First-principles data

crystal; method; remark; result
reaction of RhCl(CO)2 with PH3 to form Rh(PH2)(CO)2 and HCl in the gas phase; collision-limit rate theory on ωB97M-V//ωB97X-D3(BJ); "this method missed its lab check on rates; no saddle was found, and the real rate may be far lower; the pair may be trapped as a complex"; "log10 k∞ at 100 °C (upper limit, k∞ in cm³ molecule⁻¹ s⁻¹) -16.0; log10 k∞ at 200 °C (upper limit, k∞ in cm³ molecule⁻¹ s⁻¹) -14.6; log10 k∞ at 300 °C (upper limit, k∞ in cm³ molecule⁻¹ s⁻¹) -13.6; log10 k∞ at 400 °C (upper limit, k∞ in cm³ molecule⁻¹ s⁻¹) -12.9"
gas-phase oxidative addition Ir(EtCp)(CO) + SiH2Cl2 → IrH(SiHCl2)(EtCp)(CO); collision theory for hard spheres 5 Å across; "not checked against measurements; no saddle was found, and the real rate may be far lower; needs a change of spin, so may be far slower; another path, which needs no crossing of spins, may set the rate; may be far slower at low pressure"; "upper-bound log10 k_inf (singlet pathway, T = 100 °C, k_inf in cm3 molecule-1 s-1) -9.6; upper-bound log10 k_inf (singlet pathway, T = 200 °C, k_inf in cm3 molecule-1 s-1) -9.5; upper-bound log10 k_inf (singlet pathway, T = 300 °C, k_inf in cm3 molecule-1 s-1) -9.5; upper-bound log10 k_inf (singlet pathway, T = 400 °C, k_inf in cm3 molecule-1 s-1) -9.5"
bimolecular gas-phase insertion step SiHCl + Al(CH3)2Cl → Al(SiHClCH3)(CH3)Cl; collision theory for hard spheres 5 Å across; "not checked against measurements; no saddle was found, and the real rate may be far lower; may be far slower at low pressure"; "log10 k∞ at 100 °C (upper limit, k∞ in cm³ molecule⁻¹ s⁻¹) -9.4; log10 k∞ at 200 °C (upper limit, k∞ in cm³ molecule⁻¹ s⁻¹) -9.4; log10 k∞ at 300 °C (upper limit, k∞ in cm³ molecule⁻¹ s⁻¹) -9.4; log10 k∞ at 400 °C (upper limit, k∞ in cm³ molecule⁻¹ s⁻¹) -9.3"
reaction of Sn(NH2)2Cl2 with NH3 to form Sn(NH2)3Cl and HCl in the gas phase; collision-limit rate theory on r2SCAN-D4//ωB97X-D3(BJ); "the same calculation in ωB97M-V missed its lab check on rates; no saddle was found, and the real rate may be far lower"; "log10 k∞ at 100 °C (upper limit, k∞ in cm³ molecule⁻¹ s⁻¹) -21.4; log10 k∞ at 200 °C (upper limit, k∞ in cm³ molecule⁻¹ s⁻¹) -18.8; log10 k∞ at 300 °C (upper limit, k∞ in cm³ molecule⁻¹ s⁻¹) -17.2; log10 k∞ at 400 °C (upper limit, k∞ in cm³ molecule⁻¹ s⁻¹) -16.0"
the gas-phase ligand exchange ScHCl2 + BH3 → ScH2Cl + BH2Cl; collision-limit rate theory on CCSD(T)//ωB97X-D3(BJ); "not checked against measurements; no saddle was found, and the real rate may be far lower; the pair may be trapped as a complex"; "log10 k∞ at 100 °C (upper limit, k∞ in cm³ molecule⁻¹ s⁻¹) -27.5; log10 k∞ at 200 °C (upper limit, k∞ in cm³ molecule⁻¹ s⁻¹) -23.5; log10 k∞ at 300 °C (upper limit, k∞ in cm³ molecule⁻¹ s⁻¹) -20.8; log10 k∞ at 400 °C (upper limit, k∞ in cm³ molecule⁻¹ s⁻¹) -19.0"
bimolecular gas-phase insertion step GeH2 + ScBr3 → Sc(GeH2Br)Br2; collision theory for hard spheres 5 Å across; "not checked against measurements; no saddle was found, and the real rate may be far lower; may be far slower at low pressure"; "log10 k∞ at 100 °C (upper limit, k∞ in cm³ molecule⁻¹ s⁻¹) -9.5; log10 k∞ at 200 °C (upper limit, k∞ in cm³ molecule⁻¹ s⁻¹) -9.5; log10 k∞ at 300 °C (upper limit, k∞ in cm³ molecule⁻¹ s⁻¹) -9.4; log10 k∞ at 400 °C (upper limit, k∞ in cm³ molecule⁻¹ s⁻¹) -9.4"
gas-phase protolytic ligand exchange between YCl3 and CH3CH(CH3)OH forming Y(CH3CH(CH3)O)Cl2 and HCl; collision-limit rate theory on r2SCAN-D4//ωB97X-D3(BJ); "the same calculation in ωB97M-V missed its lab check on rates; no saddle was found, and the real rate may be far lower; the pair may be trapped as a complex"; "log10 k∞ at 100 °C (upper limit, k∞ in cm³ molecule⁻¹ s⁻¹) -14.0; log10 k∞ at 200 °C (upper limit, k∞ in cm³ molecule⁻¹ s⁻¹) -13.2; log10 k∞ at 300 °C (upper limit, k∞ in cm³ molecule⁻¹ s⁻¹) -12.6; log10 k∞ at 400 °C (upper limit, k∞ in cm³ molecule⁻¹ s⁻¹) -12.3"
vapor-phase conversion of ScBr3 and Al(C2H5)3 into Sc(C2H5)Br2 and Al(C2H5)2Br by exchange of ligands; collision-limit rate theory on PW6B95-D3(BJ)//ωB97X-D3(BJ); "not checked against measurements; no saddle was found, and the real rate may be far lower; the pair may be trapped as a complex"; "log10 k∞ at 100 °C (upper limit, k∞ in cm³ molecule⁻¹ s⁻¹) -11.3; log10 k∞ at 200 °C (upper limit, k∞ in cm³ molecule⁻¹ s⁻¹) -10.7; log10 k∞ at 300 °C (upper limit, k∞ in cm³ molecule⁻¹ s⁻¹) -10.3; log10 k∞ at 400 °C (upper limit, k∞ in cm³ molecule⁻¹ s⁻¹) -10.1"